Q: What does PET-OMat-S (machine-learned potential) give for a neutral N vacancy (next to 1 Al, 1 Ga and 2 Sc) in ScGaAl2N4 (Pm) (32-atom cell, from the pure elements)?
A: The formation energy is 2.91 eV.

Task: estimate the PET-OMat-S (machine-learned potential) result for the neutral v_In defect (site 2 of 4) in In4GaAlAs6 (P1, No. 1) (36-atom simulation cell, with respect to the elemental phases).
Answer: formation energy 2.95 eV